[HSE06] O interstitial near the amorphous HfO2/amorphous InGaZnO4 interface, 3.2 Å into the amorphous HfO2 from interface 2, bonded to 1 Hf + 1 O at charge +2, bonded to 1 Ga + 2 In + 1 Zn at charge -2 (remark: one site in one model; one charge is only metastable; the defect moves or rebonds away from this site; its depth differs with its charge; this method missed its lab check; includes rebonding): vertical level above valence band of amorphous InGaZnO4 (charge -1 to 0) = 0.44 eV, relaxation energy after the vertical transition (charge -1 to 0) = 2.33 eV, mass-weighted displacement ΔQ between the charge states (0/-1) = 7.2 amu^½ Å
[HSE06] P_Si–H complex near the interface between SiO2 and the polar faces of 4H-SiC, 4H-SiC(0001) Si-face/SiO2, interface no. 1, 0.8 Å on the semiconductor side (remark: one site in one model; not checked against measurements): passivation reaction energy (negative if exothermic) exchanging atoms with H2 molecules (Fermi level at mid-gap of 4H-SiC) = -0.08 eV
[r²SCAN + T-matrix and Boltzmann transport] ZnInGaO4 (space group R3m), Gd on Ga's site, ordered model, neutral, averaged over directions (remark: this method missed its lab check; the real, disordered material conducts heat much less well): threshold defect concentration (lowering the lattice thermal conductivity at 300 K by 10%) = 3.3e+19 cm⁻³, threshold defect concentration (lowering the lattice thermal conductivity at 300 K by 50%) = 8.9e+20 cm⁻³
[HISS] N on O's site near the interface of amorphous HfO2 on amorphous InGaZn4O7, 4.0 Å into the amorphous InGaZn4O7 from interface 2, at a site bonded to 1 Ga + 2 Zn, Fermi level at the VBM of amorphous InGaZn4O7, against N2 molecules and O2 molecules (remark: one site in one model; not checked against measurements): formation energy (charge +3) = -1.64 eV, formation energy (charge +1) = 2.42 eV, formation energy (charge 0) = 4.62 eV
[r2SCAN] amorphous InGaO_x (In/Ga = 1/5), O atom (bonded to 3 Ga; 3.32 Å from the defect) at interstitial H (charge +1; as a hydroxyl; nearest metals Ga at 2.3 Å, Ga at 2.5 Å, Ga at 2.6 Å, Ga at 2.7 Å and Ga at 2.9 Å) (remark: such values missed their lab check; a learned potential made the glass): quadrupole coupling C_Q of ¹⁷O = 4.93 MHz, field-gradient asymmetry η = 0.62
[RPBE ΔSCF on r²SCAN+rVV10 geometries] adsorbate-free Ru(0001), N atom (bonded to C and Mo, and to Ru of the surface) of intact adsorbed Mo(NtBu)2(NMe2)2, coverage = 0.63/nm2 (remark: its lab check passed, but had no case like this; partly dissociated, with a bond stretched by over 18%): core-level N 1s binding energy (from the Fermi level, calibrated to one measured line) = 397.09 eV
[r2SCAN] non-crystalline In–Ga–Zn oxide with [In]:[Ga]:[Zn] = 5:1:6, O atom (bonded to 2 In and 1 Ga; 3.94 Å from the defect) at an O vacancy with one H 3.7 Å away (charge -1; as H on metal; the missing O was bonded to 2 In and 2 Zn; the metals nearest to the vacant site are Zn at 1.8 Å, In at 2.0 Å, Zn at 2.3 Å, In at 2.7 Å and In at 3.4 Å) (remark: such values missed their lab check; a learned potential made the glass; it may ionize in a larger cell; metals trap two of the electrons, and in HSE06 such forms are almost never as stable as charge +1): quadrupole coupling C_Q of ¹⁷O = 3.38 MHz, field-gradient asymmetry η = 0.64
[PBEsol on r²SCAN geometries] initially adsorbate-free p(2×2) asymmetric-dimer Si(100) slab with F added at an areal density of 8.5 nm⁻², one impact of a neutral 25 eV Ar atom, normal incidence aimed 0.78 Å from F and 0.24 Å from Si, these being 1.4 Å above and 0.1 Å below the top respectively, slab at 0 K, at F_max on the projectile (remark: not checked against measurements; one trajectory, not a mean): potential energy (relative to the slab at rest and the projectile far away) = 6.98 eV
[ωB97M-V//ωB97X-D3(BJ)] gaseous SbCl2(NEtMe), name: dichloro(ethylmethylamido)antimony (remark: not checked against measurements; the ion is at best metastable): adiabatic ionization energy = 8.02 eV
[ωB97M-V//ωB97X-D3(BJ)] gaseous SbMe(NHtBu), name: (tert-butylamido)(methyl)antimony (remark: not checked against measurements): adiabatic electron affinity = 0.92 eV
[rev-vdW-DF2 with spin-orbit coupling] parallel bilayer of CdI2-type ZnCl2 on GaS in AbbA CaB stacking, stacking listed bottom to top, anions in uppercase, layers strained to a common in-plane lattice constant (remark: not checked against measurements): valence band maximum relative to the vacuum above (at 0.27 of the way from Γ to K) = -6.350 eV, share of the valence band maximum on layer 1 from the bottom = 96 %, share of the valence band maximum on layer 2 from the bottom = 4 %, conduction band minimum relative to the vacuum above (at Γ) = -3.876 eV, share of the conduction band minimum on layer 1 from the bottom = 76 %, share of the conduction band minimum on layer 2 from the bottom = 24 %
[r2SCAN] interfacial Cr in the Rh(111)/SiO2(0001) coincidence interface (crystalline SiO2, α-quartz structure, O-terminated), substituting on the most open Rh site, one solute atom per 0.81 nm², matched at 13:4 surface cells, rotated by 13.9°, SiO2 strained by -1.5% and -1.5% (remark: not checked against measurements; an idealized interface, with no sites tried inside the SiO2): segregation energy from a substitutional site in bulk Rh (negative if bound) = -0.50 eV
[HSE06] Al7GaN8 (space group Cm), substitutional Re on the Ga site, chemically ordered alloy (remark: spin-orbit coupling matters here, and is left out; less sure for a partly filled d or f shell; the host's gap may be too narrow): transition level above valence band (0/-1) = 4.23 eV, transition level below conduction band (0/-1) = 1.00 eV
[rev-vdW-DF2] a 3-atom Co cluster on α-cristobalite SiO2(101) with 4.9 NH2 per nm², lowest form found, unreacted with the surface (remark: the same calculation in r2SCAN+rVV10 missed its lab check; may include a change of the surface itself; the surface is metastable, as it has a lower form; the flat form isn't level): binding energy per atom against isolated adatoms (positive if bound) = 0.60 eV, energy per atom relative to the bulk metal = 2.73 eV, binding energy per atom against free atoms (positive if bound) = 2.44 eV
[r2SCAN] a Si dangling bond (backed by two Si and one O) with added O near the interface of HfO2/SiO2 on Si(001), 0.5 Å into the Si from interface 4, the lower (001) face of Si against SiO2 (remark: one site in one model; the site was built around H, so may be tight; a lower structure may be missing; the passivant also bonds to other atoms; includes a wider rearrangement of the stack; not checked against measurements): binding energy (positive if bound) relative to a free O atom (charge -1 before and after) = 7.06 eV, binding energy (positive if bound) relative to a free O atom (Fermi level at the VBM of Si) = 6.22 eV, binding energy (positive if bound) relative to a free O atom (Fermi level at mid-gap of Si) = 6.60 eV, binding energy (positive if bound) relative to a free O atom (Fermi level at the CBM of Si) = 6.98 eV
[RPBE//rev-vdW-DF2] reaction Cu(hfac)(vtms)(g) + [AlCl3]2(g) + 2 H2(g) → CuAl(s) + Al(hfac)Cl2(g) + vtms(g) + 4 HCl(g), hfac: hexafluoroacetylacetonate, vtms: vinyltrimethylsilane, SiC5H12 (remark: this method missed its lab check, putting depositions too far uphill): electronic reaction energy = 2.53 eV, reaction free energy with each gas at 1 bar (200 °C) = 0.98 eV, reaction free energy with each gas at 1 bar (300 °C) = 0.67 eV, reaction free energy with each gas at 1 bar (400 °C) = 0.37 eV
[r2SCAN] Bi at the Σ11 (332)[1-10] symmetric tilt grain boundary in bcc Mo, one solute atom per 0.93 nm² (remark: not checked against measurements): free-surface segregation energy from a substitutional site in bulk Mo (negative if bound) (solute left where the cleavage finds it) = -3.62 eV
[LDA] tetragonal (P42/nmc) ZrO2 with La on 6.25% of the cation sites, Sc on 6.25% of the cation sites and compensating vacancies on 3.12% of the O sites, stress-free, one quasi-random Zr28La2Sc2O62 cell (remark: the same calculation in r2SCAN+rVV10 missed its lab check; the tetragonal cell is distorted, and is tetragonal only on average; the cell is held, and may deform if free; functionals disagree widely): mean static permittivity (at fixed strain) = 47.6, lowest principal static permittivity (at fixed strain) = 29.0, middle principal static permittivity (at fixed strain) = 52.8, highest principal static permittivity (at fixed strain) = 61.0
[rev-vdW-DF2] decomposition of adsorbed SiHCH2CHCH2 to adsorbed CH2CHCH2 and adsorbed SiH on Co/Si-terminated CoSi2(110) (remark: not checked against measurements; the surface itself rearranges): reaction energy (each species adsorbed separately) = 0.02 eV
[PBEsol on HSE06 geometries] alpha-aluminum oxide, F-N pair (F_O–N_O), charge -1, spin 1/2, about C1 symmetry, nucleus: O with 4 Al at 1.86 to 1.90 Å, 1.87 Å from the atom with the most spin (remark: this charge is never the stable one): isotropic ¹⁷O hyperfine coupling a = -96.9 MHz, axial ¹⁷O hyperfine coupling b (A∥ = a + 2b) = -4.91 MHz, net spin on the atom (in its Voronoi cell) = 0.049 electrons
[r2SCAN] HfZrO4 (HZO) (space group Pc), Y-H pair (Y_Zr–H_i), net magnetization 1 μB (q = -1), 0 μB (q = -2), metastable geometry for q = -2 (remark: one charge is never the lowest (negative U); this method missed its lab check): transition level above valence band (-1/-2) = 2.14 eV, transition level below conduction band (-1/-2) = 2.33 eV
[r²SCAN+rVV10] α-In2Se3-like In2S3 homobilayer in AcBbA BcCaB registry (bottom layer tetrahedral side up, top layer tetrahedral side down), +2% in-plane biaxial strain, sites labeled bottom to top, uppercase for anions and lowercase for cations (remark: not checked against measurements; a layer's own planes slip at some shifts, so it may keep its form only by symmetry): interlayer spacing between the facing atomic planes = 2.983 Å, electrostatic potential step (vacuum above minus below) = 38.3 mV, interlayer shear mode of rigid layers = 16.0 cm-1, interlayer breathing mode of rigid layers = 26.0 cm-1, mean electrostatic potential at the upper layer's atoms minus the lower's = 37.1 mV, electron transfer from the lower layer to the upper = -0.32 ×10¹² cm⁻²
[TASK on r²SCAN geometries] substitutionally C-doped InAlP2 (P-4m2, 3.12% of P sites, 6.8×10²⁰ cm⁻³), ordered alloy, neutral dopants in a periodic supercell, undoped r2SCAN lattice parameters, without SOC (remark: not checked against measurements): energy of the conduction valley at 0.21 of the way from Γ to Z relative to the band edge (undoped host) = 0.113 eV, change on doping in the energy of the conduction valley at 0.21 of the way from Γ to Z relative to the band edge = -0.025 eV, energy of the conduction valley at R relative to the band edge (undoped host) = 0.117 eV, change on doping in the energy of the conduction valley at R relative to the band edge = -0.043 eV
[r2SCAN] W (tungsten) (space group Im-3m), O-O pair (interstitial O), supercell of 108 sites, pair distance 2.26 Å, 1 shared host neighbour, each O with 4 neighbouring W (remark: not checked against measurements; the interaction reaches far, so further shells and periodic images may matter): binding energy (positive if they attract) = 1.414 eV